First-principles data

At the DFT-LDA level, orthorhombic PdNi6AgIn4 [Pmm2] (remark: doubtful: it includes the strain energy of another functional's geometry) shows a formation energy of 0.07 eV/atom.